{"compound": "interstitial O near the a-ZrO2/a-Al2O3 interface", "system": "a-Al2O3 side, 2.6 Å from interface 2, nearest neighbors 2 Al and 1 O (q = +2), 3 Al (q = -2)", "method": "HISS", "remark": "one site in one model; the defect moves or rebonds away from this site; its depth differs with its charge; the same calculation in HSE06 missed its lab check", "effective correlation energy U_eff at charge state 0 [eV]": 1.51}
{"compound": "interstitial Cl near the a-Al2O3/a-InGa3Zn2O8 interface", "system": "1.3 Å inside amorphous InGa3Zn2O8 from interface 2, 1×Ga + 1×In + 1×Zn bonding in charge state +1, 1×Ga + 1×Zn in charge state -1", "method": "HSE06", "remark": "one site in one model; includes a wider rearrangement of the stack; involves a charge at which the stack's own anions bond to each other; the defect moves or rebonds away from this site; not converged with the cell's size; this method missed its lab check", "effective correlation energy U_eff at charge state 0 [eV]": -1.01}
{"compound": "a Ga vacancy near the interface of SiO2 on the polar faces of Al0.25Ga0.75N", "system": "5.8 Å into the Al0.25Ga0.75N from interface 1, the metal face, (0001), of Al0.25Ga0.75N against SiO2, at a site bonded to 4 N", "method": "HSE06", "remark": "one site in one model; not converged with the cell's size; an unsure charge correction; this method missed its lab check", "effective correlation energy U_eff at charge state -2 [eV]": 0.45}
{"compound": "Ge substituting for Hf near the a-HfO2/a-SiO2 interface", "system": "0.1 Å from interface 2 in a-HfO2, coordinated by 7 O", "method": "HISS", "remark": "one site in one model; not converged with the cell's size; the same calculation in HSE06 missed its lab check", "effective correlation energy U_eff at charge state 0 [eV]": 3.91}